- amorphous In-Ga-Zn oxide (In:Ga:Zn = 3:2:1), O atom (bonded to 1 In, 1 Ga and 2 Zn; 3.64 Å from the defect) at interstitial H (charge -1; as a hydroxyl; nearest metals Zn at 2.2 Å, Zn at 2.4 Å, Zn at 2.5 Å, In at 3.0 Å and In at 3.1 Å): r2SCAN (remark: not checked against measurements; a learned potential made the glass; the structure isn't a minimum in HSE06; it may ionize in a larger cell; metals trap two of the electrons, and in HSE06 such forms are almost never as stable as charge +1; without the cell's charged background, about 0.2 eV higher per unit of positive charge; with the core hole its sign may differ) initial-state O 1s binding energy relative to the average for oxygen in the defect-free film 0.43 eV, initial-state O 1s core-level binding energy shift relative to the same atom in the defect-free structure 0.57 eV
- Al(Me-amd)(C2H5)2 adsorbed on Al/Ir-terminated IrAl(110), Me-amd: N,N'-dimethylacetamidinate: detailed balance with unit sticking on rev-vdW-DF2 (remark: this method missed its lab check on binding energies) log10 k_des (s⁻¹) at 200 °C -0.1
- bare Co(0001), surface Co atom (bonded to 9 Co, and to Hf of the adsorbate; 0.1 Å below the adsorbate-free surface's top heavy atom; one of 2 alike) beside intact adsorbed HfF4, coverage 1.19 per nm²: r2SCAN ΔSCF on r2SCAN+rVV10 geometries (remark: its lab check passed, but had no case like this; its calibration, in a metal, may not carry over; about the mean of a spin-split line) Co 2p3/2 binding energy (referenced to the Fermi level, calibrated to one measured line) 778.29 eV
- reactant complex of the gas-phase oxidative addition Rh(EtCp)(CO) + CH3OH → RhH(CH3O)(EtCp)(CO), singlet: ωB97M-V//ωB97X-D3(BJ) (remark: not checked against measurements) 298 K enthalpy referenced to the isolated reactants -81.4 kJ/mol
- clean Si0.75Ge0.25(001)-2×1, band of the antisymmetric As-H stretch of AsH2 bonded to Si (one mode per cell) at the reacting site after the step AsH3(g) → AsH2* + H* (at the two atoms of one dimer (bare Si and bare Si)), 2.4 nm² cell: r2SCAN+rVV10 (remark: the product may have lower forms) mean internuclear distance r of the bonds taking part in the stretch 1.525 angstrom, Cartesian interatomic force constant along the bond 16.4 eV/Å²
- the reaction Ta(CH3)2(NH2)Cl2* + H* → Ta(CH3)(NH2)Cl2* + CH4* on N-terminated ε-TaN(10-11): rev-vdW-DF2 (remark: this method missed its lab check; a bond is so stretched that an adsorbate may be little more than its pieces; the barrier may be far too high, as the path may not begin at the reactant's lowest pose) reaction barrier referenced to the separately adsorbed reactants 1.64 eV
- O vacancy with added 2 F near the interface of amorphous HfO2 on amorphous SiO2 (model 2), 0.3 Å into the amorphous HfO2 from interface 1: r2SCAN (remark: one site in one model; not checked against measurements) binding energy of 2 F relative to free atoms (positive = bound), in charge state 0 before and after 11.55 eV, E_bind(2 F) referenced to free atoms, positive for binding, at E_F = E_C of a-HfO2 11.55 eV
- reaction Al(CH3CH(CH2)CH3)3(g) + Ru(chd)(CO)3(g) → RuAl(s) + chd(g) + 3 CH3C(CH2)CH3(g) + 3 CO(g) + 3/2 H2(g), chd: 1,3-cyclohexadiene: ωB97M(2) with measured sublimation enthalpies and rev-vdW-DF2's formation energy of the solid (remark: the same calculation in ωB97M-V missed its lab check) ΔH_rxn(298 K) 3.06 eV
- O vacancy near the interface of SiO2 on Si0.75Ge0.25(110) at the in-plane lattice constant of Si, 2.6 Å into the amorphous SiO2 from interface 2, at a site bonded to 2 Si: HISS (remark: one site in one model; one charge is only metastable; the carrier is trapped on other atoms nearby; its rebonding leaves an atom further out short of a bond; the same calculation in HSE06 missed its lab check) +1/0 CTL relative to the Si0.75Ge0.25 VBM -1.09 eV
- gas-phase oxidative addition CuCp + SiH2Cl2 → CuH(SiHCl2)Cp: ωB97M-V//ωB97X-D3(BJ) triplet-path quantum tunneling correction factor (Eckart method, highest TS, T = 100 °C) 1, triplet-path quantum tunneling correction factor (Eckart method, highest TS, T = 200 °C) 1, triplet-path quantum tunneling correction factor (Eckart method, highest TS, T = 300 °C) 1, triplet-path quantum tunneling correction factor (Eckart method, highest TS, T = 400 °C) 1
- Ge–O bond cleavage of the Ge(GeH3)3–OGeH3 cluster (native GeOx model) by HCl in water, 3 further explicit waters, etchant at 1 mol/L, its parts already together, associative path: ωB97M-V/SMD//B3LYP-D4 (remark: this method missed its lab check; the change with temperature is unreliable; rough, as its top isn't a saddle) activation free energy at 80 °C (largest rise from the reactants or any earlier minimum) 32.5 kJ/mol, log10(k_Eyring/s⁻¹) per bond at 80 °C with 1 mol/L pre-associated etchant 8.1
- amorphous In-Ga-Zn-O (In:Ga:Zn = 1:3:2), O atom (bonded to 1 In and 2 Ga at 1.84 to 2.10 Å), defect-free, quenched sample 8: LAK on r2SCAN geometries (remark: such values missed their lab check; a learned potential made the glass) ¹⁷O quadrupolar coupling constant C_Q 5.13 MHz
- a-InZnO (In:Zn = 1:2), In atom (bonded to 6 O; 3.64 Å from the defect) at an O vacancy (charge +2; the missing O was bonded to 2 In and 2 Zn; nearest metals Zn at 1.9 Å, In at 1.9 Å, Zn at 2.0 Å, In at 2.5 Å and Zn at 3.0 Å): LAK on r2SCAN geometries (remark: such values missed their lab check, which had only other elements; a learned potential made the glass) C_Q(¹¹⁵In) 170 MHz
- fluorinated α-Al2O3(0001), with 15.3 F per nm², ligand transfer F* + B(CH3)3 → CH3* + BF(CH3)2, which hands CH3 to a top Al atom (originally bonded to 3 O and 3 F), 1.37 nm² cell: r2SCAN+rVV10 (remark: this method missed its lab check on barriers; a surface atom is also pulled from its site) reaction barrier with respect to the adsorbed reactant 2.88 eV, apparent activation barrier relative to the separated reactants 2.57 eV, activation energy of the reverse reaction, measured from the adsorbed products 0.51 eV
- α-cristobalite SiO2(101) with a single-silanol density of 4.9 nm⁻², band of the antisymmetric Si-O stretch of O bonded to Mg and two Si (one mode per cell) at the reacting site after the step Mg-O-H* + HfCl4 → Mg-O-HfCl3* + HCl (earlier: MgCp2 binds at O-H and loses Cp as CpH, then H2O replaces the grafted group's Cp with OH, releasing CpH), 1.6 nm² cell: rev-vdW-DF2 (remark: the product may have lower forms) mean internuclear distance r of the bonds taking part in the stretch 1.666 angstrom
- a-InZnO (In:Zn = 1:5), O atom (bonded to 4 Zn; 2.87 Å from the defect) at an O vacancy (charge 0; the missing O was bonded to 4 Zn; nearest metals Zn at 1.6 Å, Zn at 1.8 Å, Zn at 1.8 Å, Zn at 2.2 Å and Zn at 2.7 Å): r2SCAN (remark: such values missed their lab check; a learned potential made the glass; it may ionize in a larger cell) ¹⁷O quadrupolar coupling constant C_Q -2.43 MHz, asymmetry η_Q of the quadrupole coupling tensor 0.68